Calculated properties

According to r2SCAN with a full core hole, an O atom (neighbours In at 2.11 Å (which has 5 O), In at 2.12 Å (5 O), In at 2.13 Å (5 O); 2.81 Å from the defect) at an O vacancy (charge 0; the missing O was bonded to 1 In, 1 Ga and 1 Zn; nearest metals Ga at 1.7 Å, Zn at 1.8 Å, In at 2.4 Å, Zn at 3.2 Å and In at 3.4 Å) in amorphous InGaZnO4 (1 eV broadening, energy scale calibrated to ZnO's measured peak) (remark: not checked against measurements; a learned potential made the glass) has an O K-edge absorption cross section at the 1st of 4 peaks of 1.30 Mb, a maximum cross-section σ_max of O K-edge absorption peak 2 of 4 of 0.53 Mb, an O K-edge NEXAFS cross section at the 3rd of 4 maxima of 0.56 Mb and an O K-edge NEXAFS peak height (absolute cross section, 4th of 4 peaks) of 0.49 Mb.